First-principles data

compound & system & method & result \\
\hline
transition state of the gas-phase protolysis Pt(CH3)2(cod) + CH3SH → Pt(CH3S)(CH3)(cod) + CH4 & singlet path; cod: 1,5-cyclooctadiene & ωB97X-D3(BJ) & Pt-C distance (breaking bond) 2.29 Å; Pt-C Mayer bond order (breaking bond) 0.60; H-S distance (breaking bond) 1.64 Å; H-S Mayer bond order (breaking bond) 0.48; Pt-S distance (forming bond) 2.63 Å; Pt-S Mayer bond order (forming bond) 0.37 \\
gas-phase insertion TS for Pt(CH$_{3}$)$_{2}$(CO)$_{2}$ + SiF$_{2}$ → Pt(SiF$_{2}$CH$_{3}$)(CH$_{3}$)(CO)$_{2}$ & S = 0 pathway & ωB97X-D3(BJ) & Pt-C distance (breaking bond) 2.31 Å; Pt-C Mayer bond order (breaking bond) 0.51; Pt-Si distance (forming bond) 2.30 Å; Pt-Si Mayer bond order (forming bond) 0.84; Si-C distance (forming bond) 2.33 Å; Si-C Mayer bond order (forming bond) 0.48 \\